[the learned potential PET-MAD (on structures that it relaxed and DFT didn't)] NaInF4 [I41/amd], ion: F, by: vacancy: fluorine vacancy migration energy Em (machine-learning interatomic potential) = 0.03 eV, ML-potential V_F diffusion barrier E_mig for transport in all three directions = 0.12 eV